DFT results

Cu2LiF5 (Cmcm), (001) surface, 4.9-Å-thick slab by revPBE → total magnetic moment per atom 0.00 μB/atom
CrTiS2 (P-3m1), (10-10) surface, 11.7-Å-thick slab by PBE → total magnetic moment per atom 0.88 μB/atom